Computed values

formula, space group, case, method, remark, result
Ge(111):Cl (1 Cl per top Ge), -, "etch step (*Ge)3GeCl + F(g) → (*Ge)2GeClF + *Ge• (F• breaking the Ge-Ge back bond), cell area 1.25 nm²", r2SCAN+rVV10, -, "dipole moment change Δμz per cell (z pointing out of the surface, after minus before the step, any volatile product removed) -0.03 e Å"
clean GaAs(001)-(2×4)β2, -, "reaction Sb(CH3)3(g) → Sb(CH3)2* + CH3* (dissociative adsorption) at the two atoms of one dimer (bare As and bare As), top-dimer site, 2.55 nm² simulation cell", transition-state theory on HSE06-D3(BJ)//r2SCAN+rVV10, r2SCAN+rVV10 missed its lab check on barriers; a higher saddle may lie on the way, "lg(r/s⁻¹) per free surface site, gas → TS, 1 Torr, 400 °C -12.5; lg(r/s⁻¹) per free surface site, gas → TS, 1 Torr, 550 °C -9.9; lg(r/s⁻¹) per free surface site, gas → TS, 1 Torr, 700 °C -8.1"
isolated GaN(0001) slab of 6 cation planes built from the P6_3mc wurtzite phase, -, "2×2 in-plane cell, positive termination decorated with F⁻ and negative termination with H⁺, 2 of each per 35 Å²", r2SCAN on r2SCAN+rVV10 geometries, "not checked against measurements; unsure, as the film's gap is nearly or fully closed in r2SCAN+rVV10; sensitive to the arrangement of H", vacuum level (VL) offset of the +P face with respect to the −P face -0.89 eV
gaseous AsH(OH), -, name: hydrido(hydroxo)arsenic, binary-encounter-Bethe (BEB) theory on G0W0 levels//ωB97X-D3(BJ), not checked against measurements, total electron impact ionisation cross-section at 70 eV 6.40 Å²; total electron impact ionisation cross-section at 100 eV 6.15 Å²; total electron impact ionisation cross-section at 200 eV 4.81 Å²; total electron impact ionisation cross-section at 500 eV 2.80 Å²; total electron impact ionisation cross-section at 1000 eV 1.69 Å²
gas-phase dissociative electron attachment e⁻ + ZrCl2(OMe)2 → ZrCl(OMe)2 + Cl⁻, -, -, CCSD(T)//ωB97X-D3(BJ), not checked against measurements, thermodynamic threshold energy at 0 K 1.57 eV
surface reaction SiH4* + Cl* ⟶ SiH3* + HCl* over Si-terminated CoSi2(111) with 9.9 nm⁻² of preadsorbed Cl, -, supercell area of 1.12 nm², rev-vdW-DF2, "this method missed its lab check on clean surfaces' barriers; the layer has a lower arrangement that the search missed; the barrier may be too high, as the path starts above the reactants' lowest state; the surface itself rearranges; the layer rearranges into a higher form than its reference, and a lower one may exist; may include a further rebuilding of the surface; the clean surface's value is doubtful", "change in transition-state energy from the clean surface, with both energies relative to the gas 2.94 eV"
H2O(ads) on Ir(111) at a preadsorbed hfac coverage of 1.9 nm⁻², -, "1.61 nm² cell, hfac: hexafluoroacetylacetonate", optB88-vdW//rev-vdW-DF2, "the same calculation in rev-vdW-DF2 missed its lab check on clean surfaces; the layer rearranges into a higher form than its reference, and a lower one may exist; the clean surface's cell may differ in width", change in adsorption energy relative to the clean surface (positive = weaker binding) -0.34 eV
Ni2Al3, P-3m1, "He trapped at a vacancy of Ni, He next to 8 Al and 5 Ni", r2SCAN+rVV10 on rescaled r2SCAN geometries, not checked against measurements; a site further from the vacancy may bind it more, "ZPE-uncorrected E_bind(He_i–vacancy) with attraction taken as positive 0.00 eV; zero-point-corrected vacancy binding energy E_bind of interstitial He (ZPE from r2SCAN, positive when binding is favorable) 0.01 eV"
bixbyite In2O3, -, "Al–Al complex (AlIn–AlIn), charge +1, spin 1/2, on the In site with 6 O at a mean 2.18 Å and the In site with 6 O at a mean 2.19 Å, about C1 symmetry, nucleus: In with 6 O at 2.17 to 2.22 Å, 3.88 Å from the atom with the most spin", PBEsol on HSE06 geometries, the isotropic part lacks core polarization, Fermi contact hyperfine parameter a of ¹¹⁵In -39.3 MHz; b(¹¹⁵In) (A∥ = a + 2b) 2.65 MHz
a-Hf2Si2O5N2, -, "reaction Hf-O + HBr → Hf-Br + H-O of one molecule with one Hf-O bond, at one 2.02 Å bond picked for a low transition state, with the attacked Hf bonded to 3 O and 2 N, and the leaving O to 1 Si and 1 Hf at an angle of 104° to the bond, with the molecule beside it, before it reacts", r2SCAN+rVV10, a learned potential made the glass, r(Hf_attacked–O_leaving) 2.04 Å; r(Hf_attacked–Br_molecule) 3.13 Å; distance between the attacking molecule's bromine and the transferring hydrogen 1.44 Å; distance d(O–H) between the leaving and transferred atoms 2.70 Å
"F-bearing amorphous Al2O3, rearranged", -, "one impact of a neutral 25 eV Ar atom, straight down the normal, aimed 1.32 Å off the F atom sitting 0.7 Å above the top and 1.45 Å off the Al atom sitting 0.5 Å below the top, slab at 0 K", r2SCAN molecular dynamics, "one trajectory, not a mean; a learned potential made the glass", max. recoil KE of any F slab atom 5.62 eV
reaction Mo((CH3)3CN)2(N(CH3)2)2* → Mo((CH3)3CN)2(CH3NCH2)(N(CH3)2)* + H* on Mo(110) precovered with 2.3 (CH3)3CN per nm², -, supercell area of 1.75 nm², r2SCAN+rVV10//rev-vdW-DF2, the same calculation in rev-vdW-DF2 missed its lab check on clean surfaces' barriers, activation energy from the adsorbed reactant 0.54 eV
ordered ZnSe0.25S0.75, P-43m, "O at an interstitial site (O_i), alloy with an ordered atomic arrangement", r2SCAN with HSE06 band edges, a lower state may be missing, ZPL energy for electron capture by the +1 charge state 2.64 eV; relaxation energy for electron capture in charge state +1 0.40 eV; mean phonon energy ħω for electron capture at q = +1 56 meV; lower-bound estimate of the Huang–Rhys parameter S for electron trapping in charge state +1 7.0; classical electron capture barrier for charge state +1 3.17 eV; emission FWHM at 300 K for electron capture in charge state +1 0.40 eV
SnF4 (001), -, "reaction Sn* + 4 F* + 2 NH3(g) → Sn vacancy + SnF4(NH3)2(g) at a top Sn atom (originally bonded to 6 F), 1.65 nm² supercell", r2SCAN+rVV10, not checked against measurements, ΔE_overall per atom removed 1.99 eV
amorphous oxide of Ga and Zn in the atomic ratio 5:1, -, "O atom (neighbours Ga at 1.84 Å (which has 4 O), Ga at 1.95 Å (4 O), Ga at 2.09 Å (4 O); 1.99 Å from the defect) at an O vacancy (charge +2; the missing O was bonded to 3 Ga; nearest metals Ga at 1.7 Å, Ga at 2.4 Å, Ga at 2.7 Å, Ga at 2.9 Å and Ga at 3.2 Å)", LAK on r2SCAN geometries, such values missed their lab check; a learned potential made the glass, nuclear quadrupole coupling constant C_Q of ¹⁷O 6.03 MHz; EFG asymmetry parameter η 0.64
Cu(111) (clean surface), -, "C atom (in a molecule with no bond to the surface; bonded to H, N and C; one of 2 alike) of intact adsorbed pyrrole, coverage = 1.14/nm2", r2SCAN ΔSCF on r2SCAN+rVV10 geometries, "not checked against measurements; a charge-transfer final state, so the main line may lie higher", "core-level C 1s binding-energy shift (relative to C bonded to H, N and C in gaseous pyrrole, after adding the adsorbate-free surface's work function) -0.55 eV; final-state (screening) part of the C 1s shift (relative to C bonded to H, N and C in gaseous pyrrole, after adding the adsorbate-free surface's work function) -2.63 eV"
freestanding (001)-oriented tetragonal Hf0.5Zr0.5O2 (P42/nmc) thin film with a thickness of 6 cation layers, -, "indexing cell: 3.6 × 3.6 × 5.2 Å, cation order: alternating Hf/Zr planes, H2O coverage: 4 per 26 Å² cell on each face", PBEsol on r2SCAN+rVV10 geometries, not checked against measurements; it may have no barrier to the lower form; some molecules are loosely bound and turn easily; sensitive to the arrangement of H; only metastable, magnitude of the vacuum potential step across the slab 0.08 eV
amorphous 1:4:1 indium-gallium-zinc oxide, -, "O atom (bonded to 1 In and 2 Ga; 2.76 Å from the defect) at an O vacancy holding two H (charge 0; as two H on metals; the missing O was bonded to 1 In, 1 Ga and 1 Zn; nearest metals Zn at 2.1 Å, Ga at 2.2 Å, In at 2.6 Å, Ga at 2.8 Å and Zn at 3.1 Å)", r2SCAN, such values missed their lab check; a learned potential made the glass, nuclear quadrupole coupling constant C_Q of ¹⁷O 5.16 MHz; EFG asymmetry parameter η 0.36
Σ3 (110) twist grain boundary in fcc Au, -, -, PBEsol, not checked against measurements, interfacial work of separation 2.14 J m⁻²
PtAl2, Fm-3m, "S hopping between interstitial positions, S replacing Pt at rest, the Pt atom kicked out, gas reference S2 at 1 bar, dilute, no compounds formed", r2SCAN + harmonic transition-state theory, "not checked against measurements; the lowest interstitial has a host atom off its site, which may take a high barrier to reach; in the undisturbed crystal it would dissolve less, bind to vacancies much more strongly and perhaps move faster; beyond the dilute limit, so only a formal value", log₁₀[Φ/(atoms m⁻¹ s⁻¹)] at 100 °C -2.9; log₁₀[Φ/(atoms m⁻¹ s⁻¹)] at 400 °C 6.3; log₁₀[Φ/(atoms m⁻¹ s⁻¹)] at 800 °C 10.6
Si3H8* → SiH3SiH2SiH2* + H* over Si-terminated Mo3Si(110) in the presence of 3.7 PF3 per nm², -, supercell area of 1.35 nm², r2SCAN+rVV10//rev-vdW-DF2, "the same calculation in rev-vdW-DF2 missed its lab check on clean surfaces' barriers; the layer rearranges into a higher form than its reference, and a lower one may exist", "activation energy from the adsorbed reactant 0.14 eV; reverse barrier height, Eb,rev, from products at infinite separation on the surface 0.37 eV; transition-state energy referenced to the vapour-phase reactant -1.43 eV; change in transition-state energy from the clean surface, with both energies relative to the gas 0.63 eV"
wurtzite AlN, P63mc, "Zr–Zr complex (ZrAl–ZrAl), q = +1, S = 1/2, approximate Cs symmetry", HSE06, -, total spin population on the Al atoms 0.12 electrons; total spin population on the N atoms 0.28 electrons; total spin population on the Zr atoms 0.60 electrons
Al_Zr–V_O pair at the 180° (010) DW in polar o-phase ZrO2 (Pca2_1), -, "X2^- mode changes sign across the DW, polar layers unshifted (locally Pbca), q = +1, pair at (0, 0, 0) and (-0.25, -0.25, -0.25) in the nonpolar reference cell, O_3c site, 1 pair/54 Å² of DW", HSE06 on r2SCAN+rVV10 geometries, "not checked against measurements; the defect partly reverses its neighbours; the defect changes its form as the wall passes; a layer can be half reversed, so the wall's places are only nominal; a lower form, in which an atom hops or much of the host moves, isn't counted; uncorrected for its images' field, which can attract the wall", "trapping energy of the defect at the domain wall, positive if attractive -0.083 eV"
bulk GaAs (F-43m) in which 3.12% of the arsenic sites are occupied by chlorine (impurity density 6.9×10²⁰ cm⁻³), -, "periodic neutral dopants on C2v sites, pristine r2SCAN cell, no SOC", r2SCAN, not checked against measurements; one dopant per cell can't show mixed charge states, no. of free carriers per dopant (host conduction or valence band) 0.00